Crystal	Space group	Case	Theory	Remark	Result
ordered In0.5Ga0.5As0.875Sb0.125	Amm2	-0.8% strain applied along the [100] axis	PBEsol	-	energy relative to the unstrained cell 0.395 meV/atom; uniaxial stress, positive in tension -0.621 GPa
C4Fe3Ru	R3	(11-20) biaxial strain, ε = -2.25%	PBEsol	doubtful: it includes the strain energy of another functional's geometry	energy relative to the unstrained cell 19.76 meV/atom
ordered Hf0.25Zr0.75O2	P-4m2	(001) biaxial strain, ε = -0.75%	PBEsol	-	energy relative to the unstrained cell 2.411 meV/atom; mean in-plane stress, positive in tension -4.458 GPa
diopside (CaMgO6Si2)	-	(001) biaxial strain, ε = -1%	rigid-ion Morse (force field)	-	energy relative to the unstrained cell 1.355 meV/atom; mean in-plane stress, positive in tension -2.006 GPa
In5GaNAs5	Cm	+0.75% uniaxial strain along [001]	PET-OMat-S (machine-learned potential)	-	energy relative to the unstrained cell 0.289 meV/atom; uniaxial stress, positive in tension 0.466 GPa
rutile F2Mn	-	+3.6% equibiaxial strain in (001), other strain components zero	MACE-MPA-0 (machine-learned potential)	not the ground state	energy relative to the unstrained cell 16.20 meV/atom; mean in-plane stress, positive in tension 4.838 GPa
LaLiO8W2	I-4	-3% equibiaxial strain in (001), other strain components zero	PBEsol	-	energy relative to the unstrained cell 16.42 meV/atom; mean in-plane stress, positive in tension -6.748 GPa
ordered Sn0.125Ge0.875	P3m1	+3% equibiaxial strain in (0001), other strain components zero	GFN1-xTB (tight binding)	-	energy relative to the unstrained cell 19.18 meV/atom; mean in-plane stress, positive in tension 3.760 GPa